First-principles data

[DFT (PBEsol)] Be5Fe (space group F-43m): volume = 8.1 Å³ per atom
[SevenNet-0 (machine-learned potential)] AsLiMgO4 (space group I-4): c44 = 31.13 GPa, Poisson's ratio from the Hill-averaged bulk and shear moduli = 0.311, speed of sound (longitudinal, polycrystalline) = 5.205 km/s, transverse acoustic velocity v_T in polycrystalline form = 2.728 km/s, θ_D from elastic constants = 379.3 K